| formula | symmetry | system | functional | result |
|---|---|---|---|---|
| ZnCuAl | No. 40 | - | r²SCAN | density of states within about 0.2 eV of the Fermi level 0.128 states/eV per atom; Drude plasma energy (mean over directions) 4.756 eV; resistivity times mean free path, ρλ (mean over directions) 20.62 10⁻¹⁶ Ω m² |
| Sn2Ge3C | No. 8 | - | HSE12s | density of states within about 0.2 eV of the Fermi level 0.020 states/eV per atom |
| CdMgSe2 | No. 123 | at the lattice parameters of CdMgS2 | PBEsol | density of states within about 0.2 eV of the Fermi level 0.130 states/eV per atom |
| MgCu4In | F-43m | - | rMS-RPBEl | density of states within about 0.2 eV of the Fermi level 0.454 states/eV per atom |
| L12 CrCo3 | Pm-3m | - | r²SCAN | density of states within about 0.2 eV of the Fermi level 1.097 states/eV per atom; mean Fermi velocity 2.919 10⁵ m/s; spin polarisation near the Fermi level -30.28 %; largest spin moment on one atom 1.379 μB |
| FeB-type HfSi | No. 62 | biaxial ε_∥ = +0.5%, (100) plane | TASK | density of states within about 0.2 eV of the Fermi level 0.184 states/eV per atom |
| Cd4SnS5 | No. 139 | pressurized to 2 GPa | AM05 | density of states within about 0.2 eV of the Fermi level 0.117 states/eV per atom |
| Y2Si | No. 140 | - | TM | density of states within about 0.2 eV of the Fermi level 1.522 states/eV per atom |
| TiRuAl4 | No. 38 | - | r2SCAN+rVV10 | density of states within about 0.2 eV of the Fermi level 0.420 states/eV per atom; Drude plasma energy (mean over directions) 4.107 eV; resistivity times mean free path, ρλ (mean over directions) 14.73 10⁻¹⁶ Ω m² |
| LaPtCu2 | No. 160 | - | BLYP | density of states within about 0.2 eV of the Fermi level 0.414 states/eV per atom; mean Fermi velocity 4.799 10⁵ m/s |
| Pb4CGe3 | No. 115 | biaxial ε_∥ = -3%, (001) plane | rev-vdW-DF2 | density of states within about 0.2 eV of the Fermi level 0.231 states/eV per atom; energy relative to the unstrained cell 8.986 meV/atom; mean in-plane stress, positive in tension -1.731 GPa |
| HfNb2WN4 | No. 25 | - | HSEsol | density of states within about 0.2 eV of the Fermi level 0.091 states/eV per atom |
| Ni4Au | R-3m | at 8 GPa | r²SCAN | density of states within about 0.2 eV of the Fermi level 1.104 states/eV per atom; spin polarisation near the Fermi level -74.09 %; largest spin moment on one atom 0.833 μB |
| Os2O5 | C2/m | - | PBEsol | density of states within about 0.2 eV of the Fermi level 0.355 states/eV per atom; shear modulus (Hill average) 53.96 GPa; Young's modulus (Hill average) 143.7 GPa; Poisson's ratio (Hill average) 0.332; longitudinal speed of sound in a polycrystal 5.026 km/s; transverse speed of sound in a polycrystal 2.521 km/s |
| SrLaAg2Sn2 | P-3m1 | on the lattice of SrLaAg2Ge2 | PBEsol | density of states within about 0.2 eV of the Fermi level 0.577 states/eV per atom; Drude plasma energy (mean over directions) 3.373 eV; Drude plasma energy (in the basal plane) 3.360 eV; Drude plasma energy (along c) 3.397 eV; resistivity times mean free path, ρλ (mean over directions) 19.93 10⁻¹⁶ Ω m²; resistivity times mean free path, ρλ (in the basal plane) 20.99 10⁻¹⁶ Ω m² |
| SbAlB2P4 | No. 6 | - | r²SCAN | density of states within about 0.2 eV of the Fermi level 0.144 states/eV per atom |
| SrZn2SnSi | No. 107 | at the lattice parameters of SrZn2GaSi | HSE12s | density of states within about 0.2 eV of the Fermi level 0.164 states/eV per atom |
| Ca2Au2AsBi | P3m1 | - | PBEsol | density of states within about 0.2 eV of the Fermi level 0.105 states/eV per atom; shear modulus (Hill average) 27.02 GPa; Young's modulus (Hill average) 71.01 GPa; elastic constant C11 118.4 GPa; elastic constant C12 73.95 GPa; elastic constant C13 41.06 GPa |
| BaGa2Sb | No. 99 | - | SCAN+rVV10 | density of states within about 0.2 eV of the Fermi level 0.312 states/eV per atom; mean Fermi velocity 5.424 10⁵ m/s |
| Ti2W | No. 139 | biaxial ε_∥ = +1.5%, (001) plane | r²SCAN | density of states within about 0.2 eV of the Fermi level 1.673 states/eV per atom; mean Fermi velocity 2.593 10⁵ m/s; energy relative to the unstrained cell 4.787 meV/atom; mean in-plane stress, positive in tension 2.597 GPa |
| Cu5Ge | No. 155 | - | PBEsol | density of states within about 0.2 eV of the Fermi level 0.279 states/eV per atom; Drude plasma energy (mean over directions) 6.231 eV; Drude plasma energy (in the basal plane) 6.218 eV; Drude plasma energy (along c) 6.255 eV; resistivity times mean free path, ρλ (mean over directions) 10.45 10⁻¹⁶ Ω m²; resistivity times mean free path, ρλ (in the basal plane) 9.944 10⁻¹⁶ Ω m² |
| NbIr5 | Cmmm | - | rev-vdW-DF2+SOC | density of states within about 0.2 eV of the Fermi level 0.624 states/eV per atom |
| MoSi2 | Cmcm | - | r2SCAN+rVV10 | density of states within about 0.2 eV of the Fermi level 0.348 states/eV per atom |
| NbHf2SiC4 | P3m1 | on the lattice of NbTi2SiC4 | PBEsol | density of states within about 0.2 eV of the Fermi level 0.348 states/eV per atom |